{"compound": "Sr2CoSbO6", "space_group": "P-1", "method": "r2SCAN", "maximum local magnetic moment [Bohr magnetons]": 2.94, "magnetic polarization J [T]": 0.00, "energy change from FM to the most stable non-FM ordering [meV per magnetic atom]": -28}